When an antiparallel bilayer of PtSe2 in AbC AcB stacking (under a vertical pressure of 2 GPa, sites lettered from the bottom, anions in capitals) is calculated with HSE06 on r2SCAN+rVV10 geometries (remark: not checked against measurements), the calculated E_gap is 1.0 eV.